When Y₃AuS₆ in P1̄, triclinic is calculated with r2SCAN meta-GGA, the F_vib including zero-point energy at 50 K is 36 meV per atom, the F_vib including zero-point energy at 100 K is 33 meV per atom, the F_vib including zero-point energy at 200 K is 16 meV per atom, the F_vib including zero-point energy at 298 K is -11 meV per atom, the F_vib including zero-point energy at 600 K is -137 meV per atom and the F_vib including zero-point energy at 1000 K is -362 meV per atom.
We ran r2SCAN meta-GGA on HfGa₂ in I4₁/amd, tetragonal and found that its F_vib including zero-point energy at 50 K is 26 meV per atom, its F_vib including zero-point energy at 100 K is 22 meV per atom, its F_vib including zero-point energy at 200 K is 1 meV per atom, its F_vib including zero-point energy at 298 K is -31 meV per atom, its F_vib including zero-point energy at 600 K is -174 meV per atom and its F_vib including zero-point energy at 1000 K is -423 meV per atom.
When Cs₂CoF₆ in Fm3̄m, cubic is calculated with r²SCAN+U, the F_vib including zero-point energy at 50 K is 47 meV per atom, the F_vib including zero-point energy at 100 K is 42 meV per atom, the F_vib including zero-point energy at 200 K is 23 meV per atom, the F_vib including zero-point energy at 298 K is -5 meV per atom, the F_vib including zero-point energy at 600 K is -129 meV per atom and the F_vib including zero-point energy at 1000 K is -352 meV per atom.
When Nd₂Fe₂O₃Se₂ in I4/mmm, tetragonal is calculated with r2SCAN meta-GGA, the F_vib including zero-point energy at 50 K is 41 meV per atom, the F_vib including zero-point energy at 100 K is 38 meV per atom, the F_vib including zero-point energy at 200 K is 21 meV per atom, the F_vib including zero-point energy at 298 K is -5 meV per atom, the F_vib including zero-point energy at 600 K is -127 meV per atom and the F_vib including zero-point energy at 1000 K is -346 meV per atom.
When AlB2-type MgB₂ in P6/mmm, hexagonal is calculated with r2SCAN meta-GGA, the F_vib including zero-point energy at 50 K is 90 meV per atom, the F_vib including zero-point energy at 100 K is 90 meV per atom, the F_vib including zero-point energy at 200 K is 87 meV per atom, the F_vib including zero-point energy at 298 K is 78 meV per atom, the F_vib including zero-point energy at 600 K is 19 meV per atom and the F_vib including zero-point energy at 1000 K is -110 meV per atom.
We ran r2SCAN meta-GGA on Lu₂O₃ in R3̄c, rhombohedral and found that its F_vib including zero-point energy at 50 K is 56 meV per atom, its F_vib including zero-point energy at 100 K is 54 meV per atom, its F_vib including zero-point energy at 200 K is 43 meV per atom, its F_vib including zero-point energy at 298 K is 23 meV per atom, its F_vib including zero-point energy at 600 K is -75 meV per atom and its F_vib including zero-point energy at 1000 K is -262 meV per atom.
When Ta₃N₅ in Cmcm, orthorhombic is calculated with r2SCAN meta-GGA, the F_vib including zero-point energy at 50 K is 74 meV per atom, the F_vib including zero-point energy at 100 K is 73 meV per atom, the F_vib including zero-point energy at 200 K is 64 meV per atom, the F_vib including zero-point energy at 298 K is 48 meV per atom, the F_vib including zero-point energy at 600 K is -36 meV per atom and the F_vib including zero-point energy at 1000 K is -201 meV per atom.
We ran r2SCAN meta-GGA on Sm₃(BO₃)S₃ in P1̄, triclinic and found that its F_vib including zero-point energy at 50 K is 63 meV per atom, its F_vib including zero-point energy at 100 K is 61 meV per atom, its F_vib including zero-point energy at 200 K is 48 meV per atom, its F_vib including zero-point energy at 298 K is 26 meV per atom, its F_vib including zero-point energy at 600 K is -76 meV per atom and its F_vib including zero-point energy at 1000 K is -268 meV per atom.